formula, space group, case, theory, remark, result
gaseous BMe(NEt2), -, name: (diethylamido)(methyl)boron, r2SCAN-D4//ωB97X-D3(BJ), not checked against measurements, vertical ionization energy 6.94 eV; adiabatic ionization energy 5.51 eV
wurtzite AlN with 16.7% Mg and 16.7% Ti on the cation sublattice, -, "(0001) film, ε_xx = ε_yy = -3%, single SQS cell (Al32Mg8Ti8N48)", r2SCAN+rVV10, -, volume per cation site 21.22 Å³; c/a ratio 1.661; mean internal parameter u 0.3754; mean in-plane stress (positive if tensile) -12.2 GPa
"single Au adatom on 4H-SiC(0001), with one H on each top Si atom", -, surface reactions not excluded, rev-vdW-DF2, "the same calculation in r2SCAN+rVV10 missed its lab check; it reacts with the surface, and a lower structure may well be missing", binding energy against the free atom (positive if bound) 1.03 eV
fluorinated silica glass (SiOF) at 7 at.% F (simulated as Si36F8O68), -, "reaction Si-F + NH3 → Si-NH2 + HF of one molecule with one Si-F bond, at one 1.58 Å bond picked for a low product, with the attacked Si bonded to 1 F and 3 O, and the leaving F to 1 Si, in the product", r2SCAN+rVV10, the glass is a bond-switching model, distance from the attacked Si to the molecule's N 1.68 Å
otherwise hydrogen-terminated Si(110) surface, -, "band of the Si-Si stretch of SiH3 bonded to Si (mixed with the motion of the slab's own bonds; one mode per cell) at the reacting site after the step SiH4(g) → SiH3* + H* (at two bonded surface atoms (bare Si and bare Si)), computational cell 1.3 nm² in area", r2SCAN+rVV10, "the product may have lower forms; less sure, as it couples to atoms that were held", harmonic wavenumber 452 cm-1
sellaite (MgF2), -, Fe on the Mg site, r2SCAN with HSE06 band edges, this method missed its lab check on levels, zero phonon line (electron capture at charge +1) 5.03 eV; relaxation energy (electron capture at charge +1) 1.65 eV; mean phonon energy (electron capture at charge +1) 66 meV; lower bound on the Huang Rhys factor (electron capture at charge +1) 25.1; classical barrier to nonradiative capture (electron capture at charge +1) 1.73 eV; emission width at 300 K (electron capture at charge +1) 0.84 eV
Re solute at the Σ13 (510)/[001] symmetrical tilt grain boundary of bcc Mo, -, "one Mo atom replaced by solute per 0.76 nm² of GB, 1.6 Å from the boundary plane", r2SCAN meta-GGA, this method missed its lab check, segregation energy from a substitutional site in bulk Mo (negative if bound) -0.04 eV
lithium interstitial in amorphous Zr2Al2O7, -, "charge state +1, averaged over the lowest-energy site in each cell", r2SCAN meta-GGA, a learned potential made the glass, Bader charge of Li 0.89 e; net spin moment 0 μB
zinc-blende InP, F-43m, "vacancy of P, charge +2, spin 1/2, about C3v symmetry, nucleus: In with 3 P at 2.51 Å, 4.64 Å from the atom with the most spin", r2SCAN on HSE06 geometries, this charge is never the stable one, net spin on the atom (in its Voronoi cell) 0.134 electrons
"hydroxylated anatase TiO2 (001) surface, terminal OH density 4.7 nm⁻², following replacement of 3.1 OH nm⁻² by F", -, "reaction OH(surface) + HF(g) → F(surface) + H2O(g), periodic surface cell, 1.28 nm² in area", rev-vdW-DF2//r2SCAN+rVV10, "not checked against measurements; a rebuilt layer, which a real surface needn't reach", mean reaction energy (from zero up to this coverage) -0.37 eV; mean reaction energy (from 1.6 per nm² up to this coverage) -0.33 eV
gaseous GaFCl, -, name: chlorofluorogallium, ωB97M-V without VV10//ωB97X-D3(BJ), -, dipole moment 2.23 D
α-LiBi, -, -, RPBE + Boltzmann transport, the same calculation in r2SCAN missed its lab check, "electron mean free path at 295 K, as ρλ over the phonon-limited resistivity (along a) 8.63 nm; electron mean free path at 295 K, as ρλ over the phonon-limited resistivity (along c) 6.50 nm; current-weighted electron mean free path at 295 K (along a) 8.80 nm; current-weighted electron mean free path at 295 K (along c) 7.37 nm"
a-HfO2 (6.7 OH/nm²), -, "reaction [C4H9O3P]H* + Hf(MeCp)2Me(OMe) → [C4H9O3P]Hf(MeCp)2(OMe)* + CH4 (Hf(MeCp)2Me(OMe) = methoxo(methyl)bis(methylcyclopentadienyl)hafnium) at a full inhibitor layer of butylphosphonic acid (bound by BuPO3H2 + OH* → PC4H10O3* + H2O; 3.3 per nm²), less one molecule per cell,, 1.19 nm² surface unit cell, gas-phase pressure of 10 Pa", transition-state theory on HSE06-D3(BJ)//r2SCAN+rVV10, not checked against measurements; an unconfirmed saddle; one patch of a glass that a learned potential made; with estimated vibrations, "log10 of the net rate per site in s⁻¹, ignoring competing reactions (150 °C) -1.8; log10 of the net rate per site in s⁻¹, ignoring competing reactions (250 °C) -1.2; log10 of the net rate per site in s⁻¹, ignoring competing reactions (350 °C) -1.2"
F interstitial in 1:1:2 (In:Ga:Zn) amorphous In-Ga-Zn oxide, -, "fluoride site at q = -1, bond lengths F–Ga 1.90 Å and F–In 2.22 Å, E_F at the CBM, referenced to ½F2", r2SCAN meta-GGA, a learned potential made the glass; not checked against measurements; one site in one model; includes a lasting rearrangement of the glass, formation energy (charge -1) -3.08 eV
gas-phase protolysis Pt(CH3)2(cod) + CH3OH → Pt(CH3O)(CH3)(cod) + CH4, -, "cod: 1,5-cyclooctadiene", ωB97X-D3(BJ), -, Pt-O distance (new bond in the first product) 1.97 Å; Pt-O Mayer bond order (new bond in the first product) 0.70; Hirshfeld charge on the Pt in the first product 0.44 e; H-C distance (new bond in the second product) 1.10 Å; H-C Mayer bond order (new bond in the second product) 1.00
amorphous Si3N4 slab terminated by NH2 (4.3 nm⁻²) and NH (4.3 nm⁻²), -, "adsorbed product of the step N-H* + SiMe3(NMe2) → N-SiMe3* + HNMe2, coverage = 0.86/nm2", r2SCAN on r2SCAN+rVV10 geometries, "one small patch, and a learned potential made the glass; the surface is metastable, as it has a lower form; the product may have lower forms", shift of the vacuum level by the adsorbate (relative to the adsorbate-free surface) 0.22 eV
bare Cu(111), -, "reaction [C6H13S]* + Ru(EtCp)2 → EtCp* + [C6H13S]Ru(EtCp) (Ru(EtCp)2 = bis(ethylcyclopentadienyl)ruthenium) at a full inhibitor layer of hexanethiol (bound by HexSH → C6H13S* + ½ H2; 6.1 per nm²), less one molecule per cell,, 1.48 nm² cell, gas at 10 Pa", transition-state theory on optB88-vdW//r2SCAN+rVV10, "not checked against measurements; a lower path may exist; an inhibitor lifts off the surface, over an unknown barrier; from a constrained structure, not a true saddle; the final products' energy is unknown; with estimated vibrations", "log10 of the net rate per site in s⁻¹, ignoring competing reactions (150 °C) -65.4; log10 of the net rate per site in s⁻¹, ignoring competing reactions (250 °C) -53.0; log10 of the net rate per site in s⁻¹, ignoring competing reactions (350 °C) -44.6"
Ca2MgPt2, "Immm, #71", lattice constants ordered as a < b < c, r2SCAN meta-GGA, -, lattice constant a 4.293 Å; lattice constant b 5.839 Å; lattice constant c 8.765 Å
amorphous SiO2 with 4.1 OH per nm², -, "bis(2,4-dimethylpentadienyl)ruthenium adsorbed on a full inhibitor layer of acetic acid (bound by AcOH + OH* → C2H3O2* + H2O; 3.4 per nm²), 1.45 nm² cell", transition-state theory on HSE06-D3(BJ)//r2SCAN+rVV10, not checked against measurements; one patch of a glass that a learned potential made; the slab has a lower form; with estimated vibrations, Arrhenius activation energy of molecular desorption (250 °C) 0.70 eV; log10 of the rate constant of molecular desorption in s⁻¹ (150 °C) 10.6; log10 of the rate constant of molecular desorption in s⁻¹ (250 °C) 12.2
cubic Sc2O3, -, "F on the O site, global-minimum configuration found for each charge state", HSE06 hybrid DFT, the supercell may bias an open shell's anisotropy; not checked against measurements, transition level above the valence band top at a hydrostatic volume change of -1.5% (+1/0) 5.337 eV; transition level above the valence band top at a hydrostatic volume change of +1.5% (+1/0) 5.251 eV; transition level above the valence band top at -2% biaxial strain in the (001) plane in the most favourable orientation (+1/0) 5.299 eV; transition level above the valence band top at +2% biaxial strain in the (001) plane in the most favourable orientation (+1/0) 5.127 eV; transition level above the valence band top at -1% strain under uniaxial stress along [110] in the most favourable orientation (+1/0) 5.290 eV; transition level above the valence band top at +1% strain under uniaxial stress along [110] in the most favourable orientation (+1/0) 5.260 eV
encounter complex of Co(CO)3 and Si2H6 en route to the oxidative-addition product Co(SiH3)2(CO)3 in the gas phase, -, in the doublet electronic state, ωB97X-D3(BJ), -, entropy at 298 K and 1 bar relative to the separated reactants -141.7 J/(mol K); Co-H distance (additional bond between the two reactants) 1.57 Å; Co-H Mayer bond order (additional bond between the two reactants) 0.41; total Hirshfeld charge on the first reactant's atoms 0.04 e; net spin population on the first reactant's atoms 0.97
dissociation of gaseous ZrF2(OH)2⁻ into ZrF2(OH) and OH⁻, -, -, ωB97M-V//ωB97X-D3(BJ), not checked against measurements; the ion is at best metastable; a dipole-bound anion wouldn't show in this basis, dissociation energy at 0 K 3.65 eV
"rs-MgO (16-f.u. supercell, 1 Mg replaced with Be)", -, "biaxially strained (001) film, ε = -1%, Cm structure, pseudocubic axes a_pc ≤ b_pc", DFT (PBEsol), not checked against measurements; includes local shifts around the defects, mean polar displacement of Mg along a 0.015 Å; mean polar displacement of Mg along b 0.015 Å; mean polar displacement of Mg along c 0.019 Å; ionic polarization from formal charges 10.4 μC/cm²
"monoclinic ZrO2 of space group P21/c doped with Al (6.25% of cation sites) and Gd (6.25% of cation sites), compensated by vacancies on 3.12% of O sites", -, "0 GPa, Zr28Al2Gd2O62 quasirandom supercell, single configuration", HSE06 hybrid DFT, -, mean static permittivity (at fixed strain) 19.1; lowest principal static permittivity (at fixed strain) 16.7; middle principal static permittivity (at fixed strain) 19.5; highest principal static permittivity (at fixed strain) 21.1